{"compound": "Si(100)-(2×1) with two H per dimer, one on each dimer atom", "system": "reaction Si-H* + MoO2(acac)2 → Si-MoO2(acac)* + Hacac (MoO2(acac)2 = bis(acetylacetonato)dioxomolybdenum), 2.36 nm² supercell", "method": "r2SCAN+rVV10", "length of the new Mo-Si bond in the product [Å]": 2.61}